{"formula": "monoclinic NiTi2O5", "sg": "C2/c, #15", "xc": "Boltzmann equation in r2SCAN+U", "remark": "without scattering by spins", "r2SCAN+U Boltzmann-transport phonon thermal conductivity anisotropy factor (highest/lowest direction) at T = 300 K": 1.16, "smallest principal value of the lattice thermal conductivity tensor at 300 K from the Boltzmann transport equation with r²SCAN+U [W/mK]": 8.15, "average lattice thermal conductivity at 300 K (r2SCAN+U) [W/mK]": 8.66}
{"formula": "Pd4Pt4Sn", "sg": "I4/mmm", "xc": "r2SCAN+rVV10", "modulus of rigidity [GPa]": 59, "elastic modulus [GPa]": 164}
{"formula": "Zr2AlC MAX phase", "xc": "isotropic Eliashberg theory in r2SCAN", "superconducting transition temperature from isotropic Eliashberg theory [K]": 0.0}
{"formula": "monoclinic MgPd3As", "sg": "C2/m, #12", "xc": "Meep, on r2SCAN+rVV10", "contrast for dense lines and spaces on the mask [%]": 95.6, "reticle-induced offset in best focus between two pitches [nm]": 7.9}
{"formula": "orthorhombic Sc2Sn5", "sg": "Pmmn, #59", "xc": "DFT (r2SCAN)", "average volume per atom [Å³/atom]": 24.2}
{"formula": "BaCaCrF7", "sg": "P21/c", "xc": "r2SCAN+U", "crystal density [g/cm³]": 4.25, "E_hull (compound itself excluded from the hull) [meV atom⁻¹]": 32}
{"formula": "orthorhombic ZrTi2N", "sg": "Cmmm, #65", "xc": "r2SCAN, for the best-conducting or the mean polarisation", "remark": "above a zero of ε1 at 0.72 eV that is too damped to count", "first plasmon energy Ep (best-conducting or mean polarisation) [eV]": 7.51}
{"formula": "orthorhombic LaInO3", "sg": "Pnma, #62", "xc": "Boltzmann equation in r2SCAN", "ratio of coherence conductivity κc to total lattice thermal conductivity κL at 300 K (BTE with the r2SCAN functional) [%]": 12.19, "max-to-min anisotropy ratio of the phonon thermal conductivity at 300 K from r²SCAN BTE calculations": 1.02, "r2SCAN BTE phonon thermal conductivity κph in the direction of poorest heat conduction at 300 K [W/mK]": 3.90, "average frequency-normalised phonon broadening at 300 K at the r2SCAN level [%]": 3.3, "lattice thermal conductivity (κxx + κyy + κzz)/3 at 300 K (r2SCAN, BTE) [W/mK]": 3.94}